r2SCAN+rVV10//rev-vdW-DF2 run on OH* on Ni-terminated δ-Ni2Si(100) (b < a < c), 1.05 nm² cell (remark: not checked against measurements; the surface itself rearranges) finished: mean formation energy per adsorbate (7.6 per nm², against H2O(g) and H2(g)) = -0.61 eV, mean formation energy per adsorbate (9.6 per nm², against H2O(g) and H2(g)) = -0.57 eV, mean formation energy per adsorbate (11.5 per nm², against H2O(g) and H2(g)) = -0.50 eV, mean formation energy per adsorbate (13.4 per nm², against H2O(g) and H2(g)) = -0.31 eV